Computed values

- Tb₃Mn₃Ga₂Si [P31m], substitutional Al on the Ga site, 1 in 6: HISS density of states within about 0.4 eV of the Fermi level 0.471 states/eV per atom, spin polarisation near the Fermi level -5.41 %, net spin moment of the cell 90.85 μB, largest spin moment on one atom 6.019 μB
- Ta₁₆Ru₂C₉ [R3m], far pair: r2SCAN+SOC density of states within about 0.4 eV of the Fermi level 0.387 states/eV per atom
- TaAu5 [P4/mmm], neutral Au vacancy (site 3 of 3), 24-atom cell: r2SCAN-L density of states within about 0.4 eV of the Fermi level 0.487 states/eV per atom
- ordered In₀.₂₅Ga₀.₂₅Al₀.₅Sb [P4̄2m], substitutional Sn on the In site, 1 in 6: rev-vdW-DF2 (remark: doubtful: the cell isn't fully relaxed) density of states within about 0.4 eV of the Fermi level 0.433 states/eV per atom
- Ba₂Cu₆P₃ [P6̄2m]: DFT (PBEsol) density of states within about 0.4 eV of the Fermi level 0.273 states/eV per atom, shear modulus (Hill average) 16.67 GPa, Young's modulus (Hill average) 44.86 GPa, elastic constant C11 57.69 GPa, elastic constant C12 50.07 GPa, elastic constant C13 19.73 GPa
- MgNiSi [I4/mmm], neutral vacant Ni site, 30-atom cell: HISS density of states within about 0.4 eV of the Fermi level 0.273 states/eV per atom
- Y₈ZnTe₄Se₃ [R3̄m], neutral Zn antisite on the Y site (next to 2 Se, 3 Te and 1 Zn), 32-atom cell: r2SCAN+SOC density of states within about 0.4 eV of the Fermi level 0.384 states/eV per atom
- KPtF₆ [R3̄m]: OFR2 density of states within about 0.4 eV of the Fermi level 0.907 states/eV per atom